Crystal, Symmetry, System, Method, Result
C2TeZn5, "P-62m, hexagonal", -, DFT (r2SCAN), lowest zone-center optical phonon frequency (negative if imaginary) 40.56 cm-1
GePdPt, "Amm2, orthorhombic", -, DFT (PBEsol), lowest zone-center optical phonon frequency (negative if imaginary) 56.77 cm-1
monoclinic indium monoselenide, -, +2.25% uniaxial strain along [010], PET-OMAD-S+D3(BJ) (machine-learned potential), lowest zone-center optical phonon frequency (negative if imaginary) 41.31 cm-1
magnesium orthosilicate, "I4/mmm, tetragonal", -, DFT (PBE), lowest zone-center optical phonon frequency (negative if imaginary) -148.0 cm-1; average high-frequency dielectric constant 3.286
AlCoInRu, "P4mm, tetragonal", -, MACE-MPA-0 (machine-learned potential), lowest zone-center optical phonon frequency (negative if imaginary) 132.5 cm-1
ordered Zn0.5Hg0.5I2, "P-4m2, tetragonal", -1.6% uniaxial strain along [100], PBE+D3(BJ), lowest zone-center optical phonon frequency (negative if imaginary) 13.54 cm-1; average high-frequency dielectric constant 5.375
AlGa, P4/mmm, at 8 GPa, DFT (PBE), lowest zone-center optical phonon frequency (negative if imaginary) 158.3 cm-1
wurtzite gallium nitride, -, +1.2% biaxial strain in the (0001) plane, DFT (PBE), lowest zone-center optical phonon frequency (negative if imaginary) 137.9 cm-1
zinc-blende indium arsenide, "F-43m, cubic", +2% biaxial strain in the (001) plane, GFN1-xTB (tight binding), lowest zone-center optical phonon frequency (negative if imaginary) 221.3 cm-1
CdCl2-type nickel chloride, -, -1.5% biaxial strain in the (0001) plane, PBE+D3(BJ), lowest zone-center optical phonon frequency (negative if imaginary) 170.2 cm-1
rhombohedral lanthanum gallate, "R-3c, rhombohedral", -1.2% biaxial strain in the (0001) plane, PET-OMAD-S+D3(BJ) (machine-learned potential), lowest zone-center optical phonon frequency (negative if imaginary) 97.73 cm-1
ordered Sn0.5Ge0.5O2, "Cmmm, orthorhombic", +0.5% biaxial strain in the (001) plane, rigid-ion Morse (force field), lowest zone-center optical phonon frequency (negative if imaginary) 167.5 cm-1
ordered SrZr0.5Ti0.5O3, "Fm-3m, cubic", -, DFT (PBE), lowest zone-center optical phonon frequency (negative if imaginary) -132.7 cm-1
AuIn4Pt, "R-3m, rhombohedral", -, DFT (PBE), lowest zone-center optical phonon frequency (negative if imaginary) 40.68 cm-1
ordered Sb2Se0.5Te2.5, "P1, triclinic", -, PET-OMat-S+D3(BJ) (machine-learned potential), lowest zone-center optical phonon frequency (negative if imaginary) 40.26 cm-1
GeSi3, P3m1, -1.6% uniaxial strain along [0001], DFT (PBE), lowest zone-center optical phonon frequency (negative if imaginary) 80.64 cm-1